Computed values

Ni$_3$Si (space group Pm-3m), silicon-site sodium, chemical potentials bounded by the elemental phases or spontaneous vacancy formation, competing compounds not considered | RPBE on r2SCAN geometries (remark: not checked against measurements) | heat of solution of bulk sodium at the Ni-rich limit 2.18 eV | heat of solution of bulk sodium at the Si-rich limit 3.88 eV
Ta$_2$C (space group P-3m1), carbon-site palladium, chemical potentials bounded by the elemental phases or spontaneous vacancy formation, competing compounds not considered | optB86b-vdW on r2SCAN geometries (remark: not checked against measurements) | heat of solution of bulk palladium at the Ta-rich limit 4.77 eV | heat of solution of bulk palladium at the C-rich limit 6.76 eV